First-principles data

DFT-r2SCAN gives hexagonal HfNiAs (P6̄m2) (nonmagnetic calculation) a formation energy per atom of -0.86 eV/atom.
r²SCAN+U+rVV10 predicts that rhombohedral MgVO₂ (R3̄m) has a formation energy per atom of -2.60 eV/atom.
r²SCAN+rVV10 gives PbHg6In8Te20 (I-4) a formation energy per atom of -0.32 eV/atom.
DFT-PBEsol predicts that hexagonal ErRh₂Si₃ (P6/mmm) has a formation energy per atom of -0.88 eV/atom.
HSE06+D3 predicts that trigonal TeSe (P3₂21) has a formation energy per atom of -0.01 eV/atom.
DFT-r2SCAN gives monoclinic LiGdAg₃Ir₃(SO₄)₈ (C2) a formation energy per atom of -1.35 eV/atom.
DFT-r2SCAN predicts that wolframite-type InVO₄ (P2/c) has a formation energy per atom of -2.23 eV/atom.
DFT-r2SCAN predicts that orthorhombic Ti₂V₂Mo₆ZnGe₃C₈ (Aem2) has a formation energy per atom of -0.34 eV/atom.
r²SCAN+rVV10 predicts that monoclinic Si₂O₃Cl₂ (C2) has a formation energy per atom of -2.47 eV/atom.
DFT-r2SCAN gives triclinic LiCaYMg₃N₄ (P1) a formation energy per atom of -1.08 eV/atom.
DFT-r2SCAN predicts that tetragonal Ru₂Al₂Si (I4/mmm) has a formation energy per atom of -0.67 eV/atom.
DFT-r2SCAN predicts that Ir4Ga3Ge4 (R-3m) has a formation energy per atom of -0.30 eV/atom.
r²SCAN+rVV10 gives NaHoSe2 (R-3m) a formation energy per atom of -1.99 eV/atom.
DFT-r2SCAN gives PbY6Ge2S14 (P3) a formation energy per atom of -1.67 eV/atom.
r²SCAN+U predicts that hexagonal La₃BeAlO₇ (P6₃) has a formation energy per atom of -3.54 eV/atom.
r²SCAN+rVV10 predicts that monoclinic Ag₆BiO₈(CO₃) (Cc) has a formation energy per atom of -0.53 eV/atom.
r²SCAN+rVV10 gives Cs2SnGeS4 (P-1) a formation energy per atom of -0.94 eV/atom.
DFT-r2SCAN gives orthorhombic RaIrGa₄ (Pmma) a formation energy per atom of -0.46 eV/atom.
DFT-PBEsol gives tetragonal Sr₂Ir (I4/mcm) a formation energy per atom of -0.04 eV/atom.
DFT-r2SCAN gives cubic spinel Zn₂GeO₄ a formation energy per atom of -1.71 eV/atom.
r²SCAN+rVV10 predicts that Sr4YAlO6Cl2 (Pmma) has a formation energy per atom of -3.26 eV/atom.
DFT-HSE06 predicts that orthorhombic In₃GaSe₃ (Pnnm) has a formation energy per atom of -0.52 eV/atom.
DFT-r2SCAN predicts that KLa12BiSn2O24 (R3) has a formation energy per atom of -3.10 eV/atom.
DFT-r2SCAN gives cubic Sc₆Os₆Ga₁₆Al (Fm3̄m) a formation energy per atom of -0.48 eV/atom.